Simulation summary

Q: What does DFT (r2SCAN) give for Mn_Pt at the ISF on the (111) plane in platinum (Pt) in Fm-3m?
A: The net atomic charge of Mn from Bader analysis, site nearest the fault plane is 1.13 e, the nearest-neighbour distance of Mn at the site closest to the fault plane is 2.762 Å, the Bader charge of Mn far from the fault is 1.13 e, the Mn nearest-neighbour distance far from the fault plane is 2.753 Å and the relaxation volume far from the fault is -1.1 Å3.

Q: What does r²SCAN+rVV10 give for one Mn atom on free-standing graphene with a single C vacancy (where it lands)?
A: The Bader effective charge of Mn, positive for electron loss is 1.02 e, the Hirshfeld-partitioned spin magnetization on Mn is 2.87 μB, the N↑ − N↓ is 3 μB and the minimum Mn–C distance is 1.82 Å.